Calculated properties

r2SCAN meta-GGA gives Sn$_3$VHf$_4$ (I4/mcm, tetragonal) a Hf-5d N(E$_F$) per eV per Hf atom of 0.67, a V-3d N(E$_F$) per eV per V atom of 0.90, a Sn-5s N(E$_F$) per eV per Sn atom of 0.009 and a Sn-5p N(E$_F$) per eV per Sn atom of 0.099. r2SCAN+rVV10 gives PbS$_2$C$_2$N$_2$ (C2/c, monoclinic) a distance between the nearest carbon and nitrogen atoms of 1.18 Å, a distance between the nearest carbon and sulfur atoms of 1.62 Å and a distance between the nearest lead and nitrogen atoms of 2.66 Å. r2SCAN meta-GGA predicts that BaSrPdAu (F-43m) has an ε$_2$ at 3 eV excluding the intraband (Drude) term of 8.1 and an ε$_2$ at 5 eV excluding the intraband (Drude) term of 4.9. r2SCAN meta-GGA predicts that GaZn$_5$Y$_2$ (Cmcm, orthorhombic) has a stiffness coefficient c$_{44}$ of 23.9 GPa, a stiffness coefficient c$_{55}$ of 54.6 GPa and a stiffness coefficient c$_{66}$ of 49.8 GPa. r2SCAN meta-GGA gives Mo$_6$NbHf (Amm2, orthorhombic) an E$_f$ of -0.05 eV atom⁻¹. r2SCAN+U predicts that CrBa$_2$O$_3$Cl (P4/nmm, tetragonal) has a distance to the convex hull of 0.0 meV atom⁻¹ and a theoretical density of 5.50 g/cc. r2SCAN shifted to the HSE06 gap predicts that Al$_7$InLa$_8$O$_{24}$ (Pm-3m, cubic) has a RI (long-wavelength limit) of 2.05, a clamped-ion dielectric permittivity ε(∞) of 4.19, an index of refraction at 589 nm of 2.08, an Abbe no. of 40, an optical absorption edge at 1 μm⁻¹ (direct transitions only) of 5.50 eV and a calculated absorption onset energy minus bandgap of 0.82 eV. r2SCAN+rVV10 predicts that TiRb$_2$Cl$_5$F (I4mm, tetragonal) has an electric field gradient V$_{zz}$ at Rb of 1.85 ×10²¹ V/m², a Rb quadrupolar asymmetry parameter η$_Q$ of 0.14, a magnitude of the Rb quadrupole coupling constant of 5.99 MHz, a frequency of the uppermost Rb NQR line of 3.00 MHz, an electric field gradient V$_{zz}$ at Ti of -4.67 ×10²¹ V/m² and a Ti quadrupolar asymmetry parameter η$_Q$ of 0.00. r2SCAN meta-GGA predicts that Au$_2$Cu$_5$Rh (I4/mmm, tetragonal) has a Cu–Cu nearest-neighbor distance of 2.54 Å, a distance between the nearest rhodium and copper atoms of 2.54 Å and a distance between the nearest copper and gold atoms of 2.69 Å. r2SCAN meta-GGA predicts that SnAlSrH (P3m1, trigonal) has a m$_e$* of 0.29 m₀. r2SCAN meta-GGA predicts that Al$_2$Ag$_4$Ba$_3$ (C2/m, monoclinic) has an E$_f$ of -0.24 eV atom⁻¹. r2SCAN with spin–orbit coupling predicts that C$_{12}$H$_{10}$O$_2$PbS$_2$ (P2$_1$/c, monoclinic) has a VB spin splitting of 0.00 meV, a VB spin-splitting coefficient α of 0.00 eV Å, a spin-splitting energy ΔE (CB) of 0.00 meV and a spin-splitting parameter α of the conduction band of 0.00 eV Å.